Calculated properties

gas-phase protolysis Rh(C2H4)2(acac) + HI → Rh(C2H4)2I + Hacac, Hacac: acetylacetone (enol), acac: acetylacetonate / PW6B95-D3(BJ) on a saddle from the learned potential OrbMol-v2 (remark: not checked against measurements; DFT didn't confirm this saddle) / transition-state electronic energy relative to the separated reactants (singlet path) 10.7 kJ/mol